Calculated properties

HISS run on Ga dangling bond (backed by three N) with added NH2 near the interface of Al2O3 on Al0.25Ga0.75N(0001), 0.8 Å into the Al0.25Ga0.75N from interface 1, the Ga face, (0001), of Al0.25Ga0.75N against Al2O3 (remark: one site in one model; the site was built around H, so may be tight; a lower structure may be missing; the passivant also bonds to other atoms; its depth differs with its charge; not checked against measurements) finished: binding energy (positive if bound) relative to a free NH2 radical, charge 0 before and after = 3.29 eV, Eb (positive = bound) vs. free NH2 radical, EF = E_VBM of Al0.25Ga0.75N = 1.98 eV, NH2-radical binding energy, positive if bound, Fermi level at the gap center of Al0.25Ga0.75N = 2.10 eV, NH2 binding energy (positive = bound), free-radical reference, Fermi level at the bottom of the Al0.25Ga0.75N conduction band = 2.68 eV
DFT-HSE06 run on near-interface Si dangling bond (3 × N back bonds) with NH2 added, Si3N4 on polar GaN faces, 1.0 Å into the amorphous Si3N4 from interface 2, the N face, (000-1), of GaN against Si3N4 (remark: one site in one model; the site was built around H, so may be tight; a lower structure may be missing; not checked against measurements) finished: binding energy (positive if bound) relative to a free NH2 radical, charge 0 before and after = 4.25 eV, NH2-radical binding energy, positive if bound, Fermi level at the gap center of GaN = 2.80 eV, NH2 binding energy (positive = bound), free-radical reference, Fermi level at the bottom of the GaN conduction band = 4.25 eV
DFT-r2SCAN run on Ge dangling bond (backed by two Ge and one Si) with added NH2 near the interface of SiO2 on relaxed Si0.25Ge0.75(001), 0.5 Å into the Si0.25Ge0.75 from interface 2 (remark: one site in one model; the site was built around H, so may be tight; a lower structure may be missing; not checked against measurements) finished: binding energy (positive if bound) relative to a free NH2 radical, charge 0 before and after = 2.98 eV, Eb (positive = bound) vs. free NH2 radical, EF = E_VBM of Si0.25Ge0.75 = 2.77 eV, NH2-radical binding energy, positive if bound, Fermi level at the gap center of Si0.25Ge0.75 = 2.54 eV, NH2 binding energy (positive = bound), free-radical reference, Fermi level at the bottom of the Si0.25Ge0.75 conduction band = 2.30 eV
DFT-HSE06 run on Ge dangling bond (backed by three O) with added NH2 near the interface of GeO2 on Ge(001), 3.6 Å into the amorphous GeO2 from interface 2 (remark: one site in one model; the site was built around H, so may be tight; a lower structure may be missing; not checked against measurements) finished: Eb (positive = bound) vs. free NH2 radical, EF = E_VBM of Ge = 3.52 eV, passivation energy relative to a free NH2 radical (positive for binding), EF at the conduction-band edge of Ge = 3.51 eV